First-principles data

crystal & symmetry & system & method & remark & IP [eV] & measured \\
\hline
trigonal AlGaSb2 (11-20) & P3m1 & 6.5 Å thick film & PBE & - & 4.96 & - \\
rock salt CaTe (001) & Fm-3m & 18.9 Å thick film & PBEsol & - & 4.63 & - \\
In2AlP2As & P3m1 & (11-20) surface, 6.2 Å film & HSEsol & - & 5.81 & - \\
cubic BeTe (110) & F-43m & 5.9 Å thick film & PBEsol & - & 5.43 & - \\
trigonal Sn2GeSeTe2 (11-20) & P3m1 & 6.4 Å thick film & revTPSS & - & 4.48 & - \\
rhombohedral YNaS2 (11-20) & R-3m & 8.0 Å thick film & PBE & - & 5.05 & - \\
monoclinic Ge3SSeTe (010) & Cm & 4.0 Å thick film & LDA & - & 4.99 & - \\
CsLaNF & R3m & (11-20) surface, 7.7 Å film & PBE+D3(BJ) & - & 1.96 & - \\
cubic SrF2 (311) & - & 10.4 Å thick film & PBEsol & - & 6.93 & SrF2 (Fm-3m): ionisation energy = 10.96 eV (printed as work function, counted from valence band top) \\
orthorhombic ZrHfO4 (010) & Pmmn & 7.2 Å thick film & PBEsol & - & 6.00 & - \\
wurtzite CdTe & P63mc & (11-20) surface, 9.3 Å film & PBEsol+D3(BJ) & - & 5.43 & CdTe (F-43m): ionisation energy = 5.8 eV \\
orthorhombic SnSi2Ge3 (010) & Imm2 & 18.2 Å layer with hydrogen surface passivation & LDA & - & 4.00 & - \\
Sc2TaNbO8 & Immm & (001) surface, 6.8 Å film & PBE & - & 7.01 & - \\
monoclinic MoWS3Se & Cm & two-dimensional (2D) nanosheet, 2 ML & r2SCAN+D3(BJ) & doubtful & 5.81 & - \\
monoclinic AlGa2As2Sb (010) & Cm & 4.2 Å thick film & HSE06@PBE & - & 5.58 & - \\
hexagonal MoSSe & P63mc & two-dimensional (2D) nanosheet, 4 ML & LDA & doubtful & 3.64 & - \\
rhombohedral LuCsS2 (11-20) & R-3m & 8.1 Å thick film & RPBE & - & 4.11 & - \\
monoclinic GaInSeTe (100) & C2 & 12.7 Å thick film & HSE06@PBE & - & 5.41 & - \\
hexagonal antiperovskite Ba3NSb (11-20) & P63/mmc & 7.6 Å thick film & RPBE & - & 1.39 & - \\
RbLuOS & R3m & (11-20) surface, 7.4 Å film & HSE06@PBE & - & 5.00 & - \\
InBP2 & R3m & (11-20) surface, 7.4 Å film & RPBE & - & 4.90 & - \\
monoclinic GeP & C2/m & sheet, 1 layer & r2SCAN & - & 5.91 & - \\
baddeleyite-type NbNO (001) & P21/c & 10.2 Å thick film & PBE0@PBE & - & 7.91 & - \\
Mg2SO & P4/mmm & (110) surface, 14.6 Å film & PBE0@PBE & - & 7.24 & - \\
trigonal In3NPAs (11-20) & P3m1 & 7.9 Å thick film & LDA & - & 5.30 & - \\
Ge2PBr & - & two-dimensional (2D) nanosheet, biaxially strained in-plane by +2% & PBEsol & - & 5.51 & - \\
TiGe2O6 & C2 & (001) surface, 5.9 Å film & LDA+U & - & 8.09 & - \\
monoclinic HgCd2S2Se (010) & Cm & 6.2 Å thick film & HSE06@PBE & - & 6.28 & - \\
rhombohedral ScTlCaN2 (11-20) & R3m & 3.4 Å thick film & rev-vdW-DF2 & - & 3.26 & - \\
rhombohedral Zn3S2Se (11-20) & R3m & 5.8 Å thick film & PBEsol & - & 6.03 & - \\
trigonal Ga3P2Sb (11-20) & P3m1 & 6.0 Å thick film & PBE & - & 5.10 & - \\
orthorhombic SnS (010) & Pnma & 8.1 Å thick film & HSE06@PBE & - & 5.49 & SnS (Pnma): ionisation energy = 4.71 eV (single crystal, 300 K, XPS) \\